Calculated properties

[vdW-DF-cx] LuAu2 (#191), +3.6% axial strain in the [0001] direction (remark: without LO-TO splitting): highest-frequency Γ mode without LO–TO splitting = 171 1/cm
[r²SCAN] InGa2B2Bi5 (#160), biaxially strained by +1.2% in the (0001) plane: ε⊥ (normal to the (0001) plane) = -0.708 %
[HSE] AuMgBi (#156) (remark: doubtful: it includes the strain energy of another functional's geometry): formation energy per atom = -0.17 eV per atom
[PET-OMat-S (machine-learned potential)] Fe5CoNi6 (#71): atomic volume = 11.1 Å^3/atom